We ran GGA-PBEsol on tetragonal LaC₂ and found that its electronic density of states near the Fermi level (within about 0.2 eV) is 0.335 states/eV per atom and its mean magnitude of the group velocity on the Fermi surface is 7.360 10⁵ m/s.